First-principles data

## B1 indium mononitride (001), film thickness 16.3 Å
WC results
remark: doubtful: it includes the strain energy of another functional's geometry
specific surface energy: 0.90 J m⁻²

## TiZrSiGe (010) (space group P21/m, No. 11), film thickness 7.4 Å
PBE results
remark: doubtful: it includes the strain energy of another functional's geometry
specific surface energy: 1.67 J m⁻²

## InLi3 (110) (space group Fm-3m, No. 225), film thickness 7.0 Å
MACE-MPA-0 (machine-learned potential) results
specific surface energy: 0.55 J m⁻²

## Sn2Cr (0001) (space group P6422, No. 181), film thickness 12.4 Å
LDA results
remark: doubtful: it includes the strain energy of another functional's geometry
specific surface energy: 0.75 J m⁻²

## Al2GaRu2Pt (100) (space group Cmmm, No. 65), film thickness 4.2 Å
PET-OMat-S (machine-learned potential) results
specific surface energy: 1.87 J m⁻²

## FeCoNi (space group I4mm), (100) surface, 4.9 Å film
EAM (force field) results
specific surface energy: 2.00 J m⁻²

## In2Ba3O6 (101) (space group I4/mmm, No. 139), film thickness 12.4 Å
PBEsol results
specific surface energy: 0.70 J m⁻²

## IrMn3 (10-10) (space group P63/mmc, No. 194), film thickness 4.5 Å
PBE results
remark: doubtful
specific surface energy: 2.81 J m⁻²

## Al3P2As (space group P3m1), (11-20) surface, 7.8 Å film
PBE+D3(BJ) results
remark: doubtful: it includes the strain energy of another functional's geometry
specific surface energy: 1.05 J m⁻²

## MnNa2Cl4 (010) (space group Pbam, No. 55), film thickness 12.0 Å
SevenNet-0 (machine-learned potential) results
specific surface energy: 0.24 J m⁻²

## tantalum(IV) carbide (110) (space group F-43m, No. 216), film thickness 8.5 Å
r²SCAN+SOC results
remark: doubtful: it includes the strain energy of another functional's geometry
specific surface energy: 2.37 J m⁻²
expt.: TaC (phase not stated): mean surface energy 1.29 J/m² (1373 K)

## PtTiSi2 (100) (space group Pmn21, No. 31), film thickness 8.1 Å
PET-MAD-S 1.6 (machine-learned potential) results
specific surface energy: 1.36 J m⁻²

## RhCu (space group P-6m2), (11-20) surface, 4.0 Å film
PBE results
specific surface energy: 1.88 J m⁻²

## Al2NP (100) (space group P-4m2, No. 115), film thickness 12.4 Å
PBE results
specific surface energy: 0.82 J m⁻²

## B2 MgLi (space group Pm-3m), (110) surface, 14.5 Å film
PET-OMat-S (machine-learned potential) results
specific surface energy: 0.61 J m⁻²

## Bi4Ni3 (001) (space group C2/m, No. 12), film thickness 10.9 Å
PBEsol results
specific surface energy: 0.45 J m⁻²